DFT results

PBEsol predicts that Ca2Zr3Ge4 (No. 14) has a crystallographic density Dx of 5.68 g cm⁻³, a formation energy with respect to competing phases of 60 meV per atom and a Fermi-level density of states of 0.80 per eV per atom.